First-principles data

triclinic Rb4NiO3 in P-1
functional: PBE+U
largest local magnetic moment (spin contribution): 1.610 Bohr magnetons

tetragonal FeTaO4 in I41md
functional: PBE+U
largest local magnetic moment (spin contribution): 4.300 Bohr magnetons
experiment: FeTaO4 (P42/mnm): ordered moment 2.96 μB (for Fe, 77 K)